DFT results

Task: estimate the rev-vdW-DF2 result for NHNH on Mo(321).
Answer: closest N(ads)–Mo(surf) contact 2.13 Å, d_N–H of the adsorbed species 1.03 Å and d(N–N) in the adsorbate 1.48 Å

Q: What does rev-vdW-DF2 give for NHNH adsorbed on Mo/N-terminated β-Mo2N(001)?
A: The closest N(ads)–Mo(surf) contact is 2.18 Å, the d_N–H of the adsorbed species is 1.03 Å and the d(N–N) in the adsorbate is 1.44 Å.